r²SCAN run on V2AuC [R3m] finished: density = 10.43 g/cm³, mean distance to the nearest neighbour = 2.202 Å, lattice constant a = 2.926 Å, lattice constant c = 20.02 Å, mean distance from the Au site to its 12 nearest neighbours = 2.875 Å
rVV10 run on S [Cmcm] finished: lowest optical phonon at the zone centre (negative if imaginary) = 62.68 cm⁻¹
HISS run on tetragonal Ag1 Ti2 [I4/mmm] finished: density of states within about 0.2 eV of the Fermi level = 0.348 states/eV per atom, mean Fermi velocity = 5.760 10⁵ m/s
GGA-PBEsol run on orthorhombic Pb2 S3 Sn1 [Immm], +1% (010) biaxial strain finished: energy relative to the unstrained cell = 2.432 meV/atom, mean in-plane stress, positive in tension = 1.518 GPa
HSE06 run on hexagonal Li3 Ru1 [P63/mmc], cell parameters taken from Mg3Ru finished: magnetic moment = 0.40 μB per atom
PET-OMAD-S (machine-learned potential) run on monoclinic Hg3 I3 N1 [Pm] finished: volume = 30.1 Å³ per atom
MACE-MPA-0+D3(BJ) (machine-learned potential) run on orthorhombic carborundum [Cmmm], shear strain of +6.75% between the [010] and [100] directions (remark: doubtful: it relaxed to a cell whose proportions differ from the given one's by over 8%) finished: energy relative to the unstrained cell = 1.439 meV/atom, shear stress = 0.708 GPa
HSE03 run on monoclinic Ca1 Mo2 O5 [P21/m], +3% (100) biaxial strain, out-of-plane dimension fixed finished: energy relative to the unstrained cell = 21.78 meV/atom, mean in-plane stress, positive in tension = 8.217 GPa
GAM run on monoclinic ordered Hf0.75Zr0.25O2 [C2/m] finished: volume = 12.8 Å³ per atom
GGA-PBEsol run on monoclinic Cu2 S3 Se1 Si1 Zn1 [Cm] (remark: doubtful) finished: mean electronic relative permittivity = 8.308, long-wavelength refractive index (mean over directions) = 2.882
r²SCAN run on tetragonal Cu3 Mg2 Sc1 [P4/mmm], cell parameters taken from Mg2ScPd3 (remark: without LO-TO splitting) finished: highest zone-center phonon = 268 cm⁻¹
r²SCAN+rVV10 run on trigonal Hf1 Mo1 Se3 Te1 [P3m1] finished: volume = 23.9 Å³ per atom
r²SCAN run on Rb2Ag2ThS4 [C2/m] finished: density = 5.181 g/cm³, mean distance to the nearest neighbour = 2.783 Å, lattice constant a = 15.24 Å, lattice constant b = 4.209 Å, lattice constant c = 7.938 Å, β of the conventional cell = 110.0 °
CHGNet 0.3.0 (machine-learned potential) run on cubic ordered GaSb0.75P0.25 [P-43m] finished: lowest optical phonon at the zone centre (negative if imaginary) = 47.34 cm⁻¹
r²SCAN+rVV10 run on tetragonal In1 N1 Y2 Zr1 [P4/mmm] finished: formation energy = -1.12 eV per atom
LDA (VWN) run on tetragonal Pd1 Pt3 [I4/mmm], -1.5% (001) biaxial strain finished: calculated band gap = 0.00 eV
PET-MAD-S 1.6 (machine-learned potential) run on tetragonal Al2 Mo1 Ti3 [P4/mmm] finished: shear modulus (Hill average) = 59.19 GPa, Young's modulus (Hill average) = 152.6 GPa, elastic constant C11 = 181.0 GPa, elastic constant C12 = 99.00 GPa, elastic constant C13 = 88.64 GPa, elastic constant C33 = 169.6 GPa
r²SCAN run on trigonal As2 Cd2 Ra1 [P-3m1] finished: volume = 28.9 Å³ per atom
r²SCAN run on trigonal F2 H1 K3 [P-3m1] (remark: doubtful) finished: hole mass (harmonic mean over directions) = 4.239 m_e
LAK run on Hf2ZrSe4Te2 [P3m1] finished: density of states within about 0.2 eV of the Fermi level = 0.131 states/eV per atom
GGA-PBEsol run on orthorhombic Cs1 Se3 Y1 Zn1 [Cmcm] (remark: without LO-TO splitting) finished: highest zone-center phonon = 236 cm⁻¹
GGA-PBEsol run on Pb6SiO8 [F-43m] finished: bulk modulus = 36 GPa
OFR2 run on hexagonal C2 Cd1 P1 Ti4 [P-6m2], cell parameters taken from Ti4InC2P finished: density of states within about 0.2 eV of the Fermi level = 0.586 states/eV per atom
GGA-PBEsol run on Cd5HgO6 [C2/m] (remark: doubtful) finished: density of states within about 0.4 eV of the Fermi level = 0.284 states/eV per atom
r²SCAN run on tetragonal Ge1 O8 Pb3 [P-4m2] finished: density = 7.796 g/cm³, mean distance to the nearest neighbour = 2.039 Å, lattice constant a = 4.078 Å, lattice constant c = 10.53 Å, mean distance from the Pb site to its 6 nearest neighbours = 2.154 Å
r²SCAN+rVV10 run on PdSiS3 [C2/m], -0.75% uniaxial strain along [010] finished: energy relative to the unstrained cell = 0.536 meV/atom, uniaxial stress, positive in tension = -1.104 GPa
r²SCAN+D3(BJ)-ATM run on trigonal O9 Sr3 Ti2 Zr1 [P-3m1], -1.2% (0001) biaxial strain finished: calculated band gap = 2.65 eV
r²SCAN run on Fr2Na3Br4Cl [C2/m] finished: mean electronic relative permittivity = 2.619, long-wavelength refractive index (mean over directions) = 1.618
HISS+SOC run on rhombohedral ordered Si1.5Ge1.5N4 [R-3m] (remark: without LO-TO splitting) finished: highest zone-center phonon = 993 cm⁻¹
MACE-MPA-0 (machine-learned potential) run on orthorhombic Cr5 Pb1 [Cmmm] finished: lowest optical phonon at the zone centre (negative if imaginary) = 69.17 cm⁻¹
SevenNet-0 (machine-learned potential) run on tetragonal Nb3 V1 W2 [P4/mmm] finished: shear modulus (Hill average) = 32.50 GPa, Young's modulus (Hill average) = 93.04 GPa, elastic constant C11 = 288.7 GPa, elastic constant C12 = 192.8 GPa, elastic constant C13 = 195.1 GPa, elastic constant C33 = 286.5 GPa
r²SCAN run on brownmillerite Sr2In2O5, +2% uniaxial deformation along [001], cell otherwise fixed finished: static dielectric constant = 13.8